crystal & space group & system & method & remark & result \\
\hline
the reaction RuCl2(CO)3* + SiCl3* → RuCl(CO)3* + SiCl4* on Ru/Si-terminated CsCl-type RuSi(110) & - & - & rev-vdW-DF2 & this method puts whole depositions too far uphill & reaction energy with each species adsorbed separately 0.92 eV \\
amorphous InGaZnO₄ with a low mass density of 5.53 g cm⁻³ & - & O atom (bonded to 2 In and 1 Ga at 1.80 to 2.27 Å), quenched, defect-free, sample ID 4 & r2SCAN with semicore states & such values missed their lab check; a learned potential made the glass & NQCC C_Q for ¹⁷O 5.12 MHz \\
Gd/F co-substituted tetragonal Hf₀.₅Zr₀.₅O₂ of space group P42/nmc, with Gd on 6.25% of cation sites and F on 3.12% of anion sites & - & fully relaxed, single Hf₁₅Zr₁₅Gd₂O₆₂F₂ SQS & r2SCAN+rVV10 & not checked against measurements; 4f levels left out & calculated band gap (counting any defect levels) 4.8 eV \\
Cu at the Σ3 (111)[1-10] symmetric tilt grain boundary in bcc Mo & - & one solute atom per 0.69 nm² & r²SCAN & this method missed its lab check & minimum segregation energy over all sites, relative to a substitutional site in bulk Mo (negative if bound) -1.09 eV \\
OH_Se in free-standing monolayer 1T-ZrSe₂ & - & - & rev-vdW-DF2 & depends on the cell's size; one charge is never the lowest in HSE06 (negative U); such values missed their lab check & ε(0/-) − E_v 0.40 eV; E_c − ε(0/-) 0.05 eV; CTL (0/-1) w.r.t. vacuum -5.36 eV \\
Ga-Zn-O in the amorphous phase (Ga:Zn at. ratio 1:2) & - & Ga atom (bonded to 4 O; 2.88 Å from the defect) at interstitial H (charge -1; as H on metal; nearest metals Ga at 1.6 Å, Zn at 1.8 Å, Zn at 2.8 Å, Ga at 2.9 Å and Ga at 2.9 Å) & r²SCAN & not checked against measurements; a learned potential made the glass; usually not the lowest form at this charge; without the cell's charged background, about 0.2 eV higher per unit of positive charge; with the core hole its sign may differ & Ga 1s binding energy shift without final-state effects, relative to the Ga average in the defect-free film -0.19 eV; initial-state Ga 1s core-level binding energy shift relative to the same atom in the defect-free structure -0.08 eV \\
the reaction cyclo[CH(SiH2)CHCHCHCH]* → (Cp)* + SiH2* on Si-terminated MnP-type RhSi(011) (axes b < a < c) & - & - & r2SCAN+rVV10//rev-vdW-DF2 & not checked against measurements & reaction energy with each species adsorbed separately 0.71 eV \\
amorphous SiO2 on amorphous InGaZnO4 (model 2) & - & O atom (bonded to 1 Si at 1.59 Å and 1 In at 2.05 Å with an angle of 128°; 1.8 Å into the amorphous SiO2 from the interface) in a stack & HSE06 ΔSCF & atoms' shifts narrowly missed their lab check; one small model of the interface; includes this model's interface dipole & O 1s XPS peak shift towards higher binding energy from the average position inside the amorphous InGaZnO₄ -0.35 eV \\
gas-phase ion-pair formation e⁻ + InMe(dmae) → InMe⁻ + dmae⁺ (rearranged) + e⁻ & - & dmae: 2-dimethylaminoethoxo & ωB97M-V//ωB97X-D3(BJ) & not checked against measurements & thermodynamic threshold (T = 0 K) 7.12 eV \\
Ga-As hydrolysis step in acidic wet etching of GaAs (modeled by the Ga(OH)₂(H₂O)-AsH₂ cluster) with aqueous H₃O⁺ & - & hydrolysis in 1 M etchant with 2 extra explicit solvent waters & LC-ωPBE-D3(BJ)/SMD//B3LYP-D4 & this method missed its lab check; the metal has fewer neighbors than in many solids, so may react far more easily than its film; the metal may hold too few waters; ωB97M-V's barriers on metals are below measured ones & free energy of activation ΔG_act (25 °C, max. rise from reactants or any prior minimum) 56.4 kJ mol⁻¹; per-bond log10 TST rate (rate in s⁻¹) for 1 M etchant at T = 25 °C 2.9 \\
amorphous HfO₂ film surface with an areal OH density of 6.7/nm² & - & (cyclopentadienyl)tris(dimethylamido)hafnium adsorbed on a full inhibitor layer of methanethiol (bound by MeSH + OH* → CH3S* + H2O; 3.3 per nm²), less one molecule per cell,, A = 1.19 nm² per cell & transition-state theory on rev-vdW-DF2//r2SCAN+rVV10 & not checked against measurements; one patch of a glass that a learned potential made; with estimated vibrations & E_a(molecular desorption, 250 °C) in the Arrhenius rate law 0.93 eV; log10(k_des/s⁻¹) for molecular desorption at 150 °C 8.0; log10(k_des/s⁻¹) for molecular desorption at 250 °C 10.2; log10(k_des/s⁻¹) for molecular desorption at 350 °C 11.6 \\
orthorhombic disilicon dinitride oxide & Cmc2₁ & silicon-site vanadium & DD-RSH-CAM & less sure for a partly filled d or f shell; the carriers may be the host's own; a charge may not be stable; the host's gap may be too wide; this method missed its lab check & ε(-/2-) − E_v 7.24 eV; E_c − ε(-/2-) 0.86 eV \\